1. Pd5Pb [R32]: DFT (r2SCAN) formation enthalpy -0.20 eV per atom
2. ZnPbHg2SeTe3 [Pmm2]: r²SCAN-L (remark: doubtful: it relaxed to a cell whose proportions differ from the given one's by over 8%) formation enthalpy -0.26 eV per atom